Compound & Symmetry & Functional & Result \\
\hline
Ti3CS3 & P21/m & r2SCAN meta-GGA & closest Ti–C contact distance 2.12 Å; closest Ti–S contact distance 2.36 Å \\
BaSrAg2Bi2 & P-3m1 & r²SCAN+rVV10 & closest Ag–Bi contact distance 2.84 Å; closest Sr–Ag contact distance 3.47 Å; closest Ba–Bi contact distance 3.64 Å \\